Computed values

Formula; Space group; System; Functional; Remark; Result; experimental value
FNa4; Cmcm; -; r²SCAN; -; calculated energy band gap 0.0 eV; -
Rb2PtSe2; Immm; temperature: 300; r²SCAN+rVV10; -; κ_L along c at room temperature (r2SCAN-BTE) 5.06 W m-1 K-1; -
Sb4SeY5; I4/m; -; r²SCAN; -; "mass density 5.84 g/cm^3; energy above the lowest-energy combination of other phases 0 meV atom⁻¹; cohesive energy per atom 4.87 eV per atom; density of states at the Fermi level 0.21 per eV per atom"; -
Re2TaTi; R-3m; gap: HSE06, wavelength: 365, period: 100, width: 30, height: 150; Meep, on PBEsol; -; "wire-grid polarisation extinction ratio for 365 nm light 48.1 dB; transmission of the wire grid at 365 nm 59 %"; -
yttrium tritelluride (YTe3); Cmcm; -; r²SCAN+rVV10; -; total magnetic moment per atom 0.0 μB/atom; -
luzonite Ga0.75Al0.25As; -; -; PBEsol, with HSE06's band energies; -; "share of electron resistivity from LA and TA phonon scattering (nearest 5%) 10 %; electron transport relaxation time τ_e 320 fs; μ_e (best axis, full e–ph matrix elements) 5600 cm²/Vs; n-type Seebeck coefficient magnitude predicted by that model for 10¹⁸ carriers/cm³ 160 uV/K; electron density-of-states effective mass (HSE06) 0.09 m0; product of the electron mobility and the 3/2 power of the relative DOS effective mass 160 cm²/Vs"; -
body-centered tetragonal boron nitride; -; -; r²SCAN; -; total magnetic moment per atom 0.0 μB/atom; -
AsGeTe; Pnna; temperature: 900, bands: hse06, carriers: electrons, doping: 19; AMSET without the carriers' screening of phonons (r²SCAN's bands fitted to HSE06's, with spin-orbit coupling); -; "POP share of the total electron scattering rate at 900 K (pure crystal) 83 %; electron POP scattering rate at 900 K (undoped crystal) 160.0 per ps; electrical conductivity σ calculated with AMSET for 10¹⁹ cm⁻³ electron doping at 900 K 11 S/cm; n-type Seebeck coefficient S (10¹⁹ cm⁻³, 900 K, AMSET) -476 uV/K"; -
elemental gallium (Ga); C2/c; -; linear response in r²SCAN; relaxed again into space group Cmcm; electron-phonon mass enhancement parameter λ 1.03; electron–phonon coupling constant = 0.97 (β, tunnelling)
BiO5YZr; R3m; -; HSE06 with spin-orbit coupling; -; "single-axis share of the spin texture at the conduction band minimum in HSE06 50 %; spin splitting at the bottom of the conduction band with the HSE06 hybrid functional 143 meV; HSE06 band gap including spin-orbit coupling 3.69 eV; VBM spin splitting (HSE06) 20 meV; coefficient of the k-linear term in the conduction-band-edge spin splitting calculated with HSE06 0.86 eV Å; HSE06 overall share of conduction-band-edge spins along a single axis 50 %"; -
P3STh2; Pmma; wavelength: 633, thickness: 10; r²SCAN, for the best-conducting or the mean polarisation; above a zero of ε1 at 1.85 eV that is too damped to count; lowest plasmon energy (best-conducting or mean polarization) 17.25 eV; -
chalcopyrite MgP2Sn; -; wavelength: 470, thickness: 500, diameter: 20, bias: 1.2, gap: HSE06, bands: semilocal, shift: -0.2; a photodiode's simulation (drift-diffusion from r²SCAN and HSE06, with an input set by hand); with an input set by hand; "photodiode 3 dB bandwidth 46.31 GHz; QE at 470 nm 100 %; bandwidth-efficiency product 46.27 GHz; J_sat 9433.0 A/cm²"; -
N3Ti4; C2/m; -; r²SCAN; -; ΔH_f -1.7 eV per atom; -
AgCa2Cu2LaO6; P4/mmm; -; r²SCAN; -; "optical transmission window width above the lowest-energy plasmon 0.26 eV; width of the energy window where the principal components of Re ε differ in sign 1.63 eV; chroma 20; CIE L* 42; color coordinate a* 18; b* (yellowness/blueness) -9"; -
GaGe3Ir4; R3; gap: HSE06; an index that was given by hand; with an index that was given by hand; "best focus (BF) difference between two pitches on the photomask 6.7 nm; absorber thickness for OD = 3 at λ = 193 nm 51 nm; dense L/S contrast of the mask 98.6 %; thin-film refractive index (n) at λ = 193 nm 2.80; thin-film extinction coefficient (k) at λ = 193 nm 2.00"; -
ordered Ga0.5Al0.5Sb; R3m; -; r²SCAN+rVV10; -; total magnetic moment per atom 0.0 μB/atom; -
AlIn2Li3Te6(110) slab; I-42d; -; r²SCAN; -; E_surf 0.3 J/m2; -
2H delafossite copper(I) aluminate; -; -; HSE06; -; calculated minimum direct band gap 3.94 eV; -
O2Sc2Se; P-3m1; temperature: 300; r²SCAN+rVV10; -; κ_L along c at room temperature (r2SCAN-BTE) 12.00 W m-1 K-1; -
Ga5P3Se3; Pmc21; wavelength: 430, thickness: 400, diameter: 20, bias: 0.8, gap: HSE06, bands: semilocal; AMSET (on r²SCAN's bands); -; "μ_n (photodiode) 207.2 cm²/Vs; photodiode hole mobility μ_h 39.3 cm²/Vs"; -
BeIBr; Pna21; -; HSE06+D3; -; ΔH_f -0.8 eV per atom; -
ordered Hg0.5Zn0.5Te; Pna21; -; r²SCAN+rVV10; -; "mass density 6.94 g/cm^3; energy above the lowest-energy combination of other phases 8 meV atom⁻¹; cohesive energy per atom 2.20 eV per atom"; -
LaSb2Se6Y; Pmn21; -; r²SCAN; -; total magnetic moment per atom 0.0 μB/atom; -
PrSi2W4; Cmmm; -; r²SCAN; 4f moments left out; total magnetic moment per atom 0.0 μB/atom; -
ordered Mg0.25Cd0.75Se; P-43m; -; r²SCAN+rVV10; -; "κ_ph,a (300 K, r2SCAN BTE) 4.73 W m-1 K-1; lattice thermal conductivity along the b axis at room temperature (BTE, r2SCAN) 4.73 W m-1 K-1; κ_L along c at room temperature (r2SCAN-BTE) 4.73 W m-1 K-1; Λ at κ_cum/κ_L = 0.5 (r2SCAN phonon BTE, 300 K) 100.6 nm; mean κ_lat at room temperature with no phonon–isotope scattering (r2SCAN phonon BTE) 4.80 W m-1 K-1; r2SCAN BTE 4ph share of heat-carrying phonon scattering at room temperature 25.5 %"; -
Br4SSeTl8; I-4; -; DD-RSH-CAM with spin-orbit coupling; -; calculated smallest vertical gap relative to the band gap E_g, both from DD-RSH-CAM 0.08 eV; -
AlB4Mg(001) slab; Cmmm; -; r²SCAN; -; E_surf 1.8 J/m2; -
Rb5AlO4; Pca21; -; HSE06; -; calculated minimum direct band gap 2.92 eV; -
Ta4NbRe3; P4/mmm; -; PBEsol; -; "shear modulus 133 GPa; modulus of elasticity in tension 343 GPa"; -
F8Mo2Zn; P-1; -; r²SCAN+U; -; "shear modulus 21 GPa; modulus of elasticity in tension 53 GPa"; -
La6Mg23Si(100) slab; Fm-3m; -; r²SCAN; -; E_surf 0.9 J/m2; -
ScSe2Te2Y; P-1; -; HSE06; -; calculated minimum direct band gap 0.98 eV; -